Compound, Symmetry, Method, Result
Al2MoO6, P42/mnm, "a photodiode's simulation (drift-diffusion, with HSE06's gap and AMSET on r²SCAN's bands)", photodiode bandwidth 2.54 GHz; bandwidth-efficiency product 2.54 GHz; saturation current density 335.9 A/cm²; quantum efficiency at 193 nm 100 %
MnTaO4, P-1, r2SCAN, depth of absorption at 30.4 nm by TDDFT 12.7 nm; depth of absorption at 58.4 nm by TDDFT 7.4 nm; reflectance at 30.4 nm by TDDFT 0.91 %; reflectance at 58.4 nm by TDDFT 10.5 %
TiTaSi, "Fmmm, no. 69", r2SCAN, ratio of the second-greatest to the greatest of the three principal plasma energies 0.60; share of sunlight that a flat surface absorbs 44 %; transmittance of daylight through a film 200 nm thick 0.00 %; plasmonic quality −ε1/ε2 at 555 nm 0.00; reflectance at 555 nm 53 %; contrast of the reflectance between polarisations at 555 nm 11 points
pyrite-type RhSe2(201), "Pa-3, no. 205", r2SCAN, work function 4.98 eV